Simulation summary

1. amorphous indium gallium zinc oxide with an atomic ratio of In:Ga:Zn = 1:3:2, Ga atom (with a share of the trapped electrons; neighbours O at 1.92, 1.93 and 1.99 Å; nearest metal Zn at 2.52 Å; 1.44 Å from the defect) at an O vacancy (charge 0; the missing O was bonded to 1 In, 1 Ga and 1 Zn; nearest metals Ga at 1.4 Å, Zn at 1.6 Å, In at 2.4 Å, Ga at 3.1 Å and In at 3.4 Å): HSE06 ΔSCF on r²SCAN geometries (remark: not checked against measurements; a learned potential made the glass) core-electron binding energy shift ΔCEBE of Ga 2p from the Ga mean in the defect-free film -0.23 eV
2. diamond cubic Si (Fd-3m), Ga on Si's site next to Sb on Si's site, charge 0, atom: Ga with 3 Si at 2.36 Å and 1 Sb at 2.60 Å, part of the defect: HSE06 ΔSCF on r²SCAN geometries (remark: such values missed their lab check, which had only other elements; one k-point can split like atoms by about 0.3 eV) Ga 2p core-level binding energy shift relative to substitutional Ga on the Si site in charge state -1 0.64 eV
3. β-Ga2O3, O vacancy paired with the O vacancy, charge +2, on the O site with 3 Ga at 1.84 to 1.94 Å, atom: Ga with 2 O at 1.86 Å and 1 Ga at 2.50 Å, 1.4 Å from the defect: r²SCAN ΔSCF (remark: such values missed their lab check, which had only other elements) ΔEB(Ga 2p) relative to the same site in the perfect lattice 1.00 eV, Ga 2p binding energy minus its site-averaged value in the defect-free lattice 1.04 eV, Ga 2p initial-state CLS vs. the equivalent site in defect-free bulk 1.47 eV, final-state relaxation contribution to the Ga 2p BE shift from the perfect-lattice value at the same site -0.47 eV
4. a-Al2O3/a-InGaZnO4 stack, Ga atom (bonded to 5 O at 1.87 to 2.10 Å; 1.1 Å into the amorphous InGaZnO4 from the interface) in a stack: HSE06 ΔSCF (remark: atoms' shifts narrowly missed their lab check; one small model of the interface) ΔEB(Ga 2p) referenced to the average line position inside the a-InGaZnO4 layer 0.28 eV
5. amorphous gallium zinc oxide with an atomic Ga:Zn ratio of 2:1, Ga atom (with a share of the trapped electrons; neighbours O at 1.86, 1.86 and 2.10 Å; nearest metal Ga at 2.38 Å; 2.36 Å from the defect) at interstitial H (charge -1; as a hydroxyl; nearest metals Ga at 2.4 Å, Ga at 2.4 Å, Ga at 2.5 Å, Ga at 2.5 Å and Ga at 2.6 Å): LAK ΔSCF on r²SCAN geometries (remark: not checked against measurements; a learned potential made the glass; metals trap two of the electrons, and in HSE06 such forms are almost never as stable as charge +1; without the cell's charged background, about 0.2 eV higher per unit of positive charge) core-electron binding energy shift ΔCEBE of Ga 2p from the Ga mean in the defect-free film -0.20 eV
6. ZB GaAs, As vacancy paired with a H interstitial, charge +2, atom: Ga with 1 H at 1.61 Å and 3 As at 2.46 Å, 1.6 Å from the defect: r²SCAN ΔSCF (remark: such values missed their lab check, which had only other elements; one k-point can split like atoms by about 0.3 eV) Ga 2p XPS chemical shift relative to the defect-free host 0.33 eV, Ga 2p initial-state CLS vs. defect-free bulk 0.26 eV, final-state contribution to the Ga 2p core-level shift relative to the perfect crystal 0.07 eV
7. low-density a-InGaZnO4 (ρ = 5.53 g/cm³), Ga atom (neighbours O at 1.83, 1.84 and 1.88 Å; H at 1.65 Å; nearest metal In at 3.02 Å; 1.65 Å from the defect) at an O vacancy holding one H (charge +1; as H on metal; the missing O was bonded to 2 In, 1 Ga and 1 Zn; nearest metals Ga at 1.8 Å, In at 2.2 Å, In at 2.6 Å, Zn at 3.6 Å and Zn at 3.7 Å): LAK ΔSCF on r²SCAN geometries (remark: not checked against measurements; a learned potential made the glass; includes a lasting rearrangement of the glass; without the cell's charged background, about 0.2 eV higher per unit of positive charge) core-electron binding energy shift ΔCEBE of Ga 2p from the Ga mean in the defect-free film -0.05 eV
8. coherently strained Al0.25Ga0.75N on GaN(0001), Ga atom (bonded to 4 N at 1.89 to 2.34 Å and 1 H at 1.94 Å; bonded to the added H; 3.4 Å into the Al0.25Ga0.75N from the interface at the Ga face (0001) of GaN) at interstitial H (charge +1; 5.4 Å into the Al0.25Ga0.75N from the interface at the Ga face (0001) of GaN) in a stack: HSE06 ΔSCF (remark: atoms' shifts narrowly missed their lab check; one small model of the interface; the alloy is an ordered stand-in; includes this model's interface dipole) Ga 2p core-level shift (CLS) from the mean binding energy inside the GaN in the absence of the defect 1.25 eV
9. amorphous indium gallium zinc oxide with an atomic ratio of In:Ga:Zn = 1:3:6, Ga atom (neighbours O at 1.81, 1.84, 1.86 and 1.86 Å; nearest metal Zn at 2.89 Å), quenched structure 1, no defects: r²SCAN ΔSCF (remark: not checked against measurements; a learned potential made the glass) core-electron binding energy shift ΔCEBE of Ga 2p from the Ga mean in the defect-free film -0.35 eV
10. alpha-GaN, Cl dopant on a N site, charge +2, atom: Ga with 3 N at 1.88 to 1.89 Å and 1 Cl at 2.37 Å, 2.4 Å from the defect: PBEsol ΔSCF on r²SCAN geometries (remark: such values missed their lab check, which had only other elements) Ga 2p XPS chemical shift relative to the defect-free host 1.43 eV
11. amorphous indium gallium oxide with an atomic In:Ga ratio of 1:2, Ga atom (neighbours O at 1.83, 1.93, 1.93 and 2.34 Å; H at 1.53 Å; nearest metal Ga at 3.00 Å; 1.53 Å from the defect) at an O vacancy holding one H (charge -1; as H on metal; the missing O was bonded to 1 In and 3 Ga; nearest metals In at 2.0 Å, Ga at 2.1 Å, Ga at 2.2 Å, Ga at 2.4 Å and Ga at 3.2 Å): LAK ΔSCF on r²SCAN geometries (remark: not checked against measurements; a learned potential made the glass; metals trap two of the electrons, and in HSE06 such forms are almost never as stable as charge +1; without the cell's charged background, about 0.2 eV higher per unit of positive charge) core-electron binding energy shift ΔCEBE of Ga 2p from the Ga mean in the defect-free film -0.50 eV
12. amorphous In-Ga-Zn oxide (In:Ga:Zn = 4:2:3), nearest metal to an H on metal at an O vacancy holding one H (charge +1): HSE06 ΔSCF on r²SCAN geometries (remark: not checked against measurements; a learned potential made the glass; without the cell's charged background, about 0.2 eV higher per unit of positive charge; some sites include a lasting rearrangement of the glass) Ga 2p binding energy minus its mean value in the defect-free film (averaged over 7 Ga sites) 0.30 eV, lowest Ga 2p chemical shift from the mean gallium binding energy in the defect-free film (7 sites where the atom is gallium) 0.18 eV, Eb(Ga 2p, highest of 7 Ga sites) − Eb(Ga 2p, defect-free film mean) 0.56 eV, Zn 2p binding energy minus its mean value in the defect-free film (averaged over 4 Zn sites) 0.39 eV, lowest Zn 2p chemical shift from the mean zinc binding energy in the defect-free film (4 sites where the atom is zinc) 0.33 eV, Eb(Zn 2p, highest of 4 Zn sites) − Eb(Zn 2p, defect-free film mean) 0.46 eV